| Crystal | Symmetry | experiment | Theory | Remark | Calculated energy gap [eV] |
|---|---|---|---|---|---|
| monoclinic NiC4O4·6H2O | P21/c, no. 14 | - | hybrid DFT (HSE06) | - | 4.46 |
| rhombohedral Tl4TmY3S8 | R-3m, no. 166 | - | hybrid DFT (HSE06) | 4f levels left out | 1.98 |
| orthorhombic MgInSn2 | Cmcm, no. 63 | - | DFT (r2SCAN) | - | 0.00 |
| orthorhombic UVP | Pnma, no. 62 | - | DFT (r2SCAN) | - | 0.00 |
| trigonal NiNb2O6 | P321, no. 150 | NiNb2O6 (columbite-type orthorhombic, Pbcn): band gap = 2.2 eV | hybrid DFT (HSE06) | - | 3.84 |
| monoclinic Mn2AuBr8 | C2/m, no. 12 | - | hybrid DFT (HSE06) | - | 0.00 |
| tetragonal Ti2MoFe5B2 | P4/mbm, no. 127 | - | DFT (r2SCAN) | - | 0.00 |
| monoclinic K3Ac2NpSe6 | C2/m, no. 12 | - | r²SCAN+rVV10 | - | 1.47 |
| monoclinic La6Ir2AsSe3 | C2/m, no. 12 | - | r²SCAN+rVV10 | - | 0.00 |
| Ac4O4(PO4)Cl | Pmn21 | - | DFT (r2SCAN) | - | 4.58 |
| rhombohedral ZnNi4O8 | R-3m, no. 166 | - | hybrid DFT (HSE06) | - | 1.48 |
| rhombohedral Fr2NaGaF6 | R-3m, no. 166 | - | hybrid DFT (HSE06) | - | 7.97 |
| CsCrP2O7 | P21/c | - | hybrid DFT (HSE06) | - | 4.92 |
| monoclinic C14H12Cl2CuN4S2 | P21, no. 4 | - | hybrid DFT (HSE06) | - | 2.44 |
| Cs4BeSb2 | R-3m | - | hybrid DFT (HSE06) | - | 1.73 |
| rhombohedral Rb6ZnBr8 | R-3, no. 148 | - | hybrid DFT (HSE06) | - | 4.69 |
| trigonal KNaTiF6 | P312, no. 149 | - | hybrid DFT (HSE06) | - | 7.32 |
| Cu4Te2SeS | I-42m | - | hybrid DFT (HSE06) | - | 0.00 |
| monoclinic Na2CeYSe4 | P2/m, no. 10 | - | r²SCAN+rVV10 | - | 0.76 |
| triclinic ZnIn2Te3S | P1, no. 1 | - | hybrid DFT (HSE06) | - | 1.70 |
| tetragonal CsRbAu4P2 | I-4m2, no. 119 | - | hybrid DFT (HSE06) | - | 1.44 |
| orthorhombic Cu4ZnAl3 | Pmma, no. 51 | - | DFT (r2SCAN) | - | 0.00 |
| tetragonal ordered FeTe0.75S0.25 | P4mm, no. 99 | - | hybrid DFT (HSE06) | - | 1.01 |
| rhombohedral Y2ScNi9 | R-3m, no. 166 | - | DFT (r2SCAN) | - | 0.00 |